NbTa₄W (#12) (-0.8% biaxial strain parallel to (010)) was studied in r2SCAN+D3(BJ), where its electronic density of states near the Fermi level (within about 0.2 eV) equals 1.073 states/eV per atom, its strain energy per atom equals 2.231 meV per atom and its average in-plane stress (tensile positive) equals -2.551 GPa.
C₂NTi₃ (#139) was studied in HSE06, where its electronic density of states near the Fermi level (within about 0.2 eV) equals 0.189 states/eV per atom, its polycrystalline shear modulus in the Voigt-Reuss-Hill approximation equals 230.4 GPa, its VRH-averaged elastic modulus E equals 546.9 GPa, its elastic modulus C11 equals 591.8 GPa, its elastic modulus C12 equals 139.7 GPa and its elastic modulus C13 equals 140.2 GPa.
PRu₂SiY (#107) was studied in HSE06, where its electronic density of states near the Fermi level (within about 0.2 eV) equals 0.256 states/eV per atom.
Within PBEsol, BiPd₃ (#59) (using the Pd₃Sn cell parameters) is found to have an electronic density of states near the Fermi level (within about 0.2 eV) of 0.539 states/eV per atom.
Within r2SCAN, Ni₅Pt (#187) (-0.75% biaxial strain parallel to (0001)) is found to have an electronic density of states near the Fermi level (within about 0.2 eV) of 1.344 states/eV per atom, a spin polarisation of the electronic states near the Fermi level of -77.63 %, a largest single-site spin moment (m_max) of 0.867 μB, a strain energy per atom of 1.667 meV per atom and an average in-plane stress (tensile positive) of -3.315 GPa.
Within PBEsol, MgSn2 (P-62m) (remark: doubtful) is found to have an electronic density of states near the Fermi level (within about 0.2 eV) of 0.467 states/eV per atom.
COZr₂ (#166) was studied in PBEsol, where its electronic density of states near the Fermi level (within about 0.2 eV) equals 0.296 states/eV per atom, its Fermi-surface average of v_F equals 6.889 10⁵ m/s, its polycrystalline shear modulus in the Voigt-Reuss-Hill approximation equals 122.6 GPa, its VRH-averaged elastic modulus E equals 309.3 GPa, its elastic modulus C11 equals 390.4 GPa and its elastic modulus C12 equals 133.8 GPa.
Within LDA, CaMg₆Sc (#187) is found to have an electronic density of states near the Fermi level (within about 0.2 eV) of 0.747 states/eV per atom.